First-principles data

Task: estimate the DD-r2SCAN result for In replacing Hf in monoclinic HfO2 (N↑ − N↓ equivalent to 2 μB at q = +1 and 1 μB at q = 0) (remark: the same atoms are lower as another defect; the host also self-traps holes; from an extrapolated curve; such barriers missed their lab check, and real ones can be far lower).
Answer: classical thermal barrier for hole capture from the 1D configuration-coordinate model, starting charge state 0 0.02 eV and nonradiative hole capture barrier in the Marcus approximation, charge state 0 before capture 0.02 eV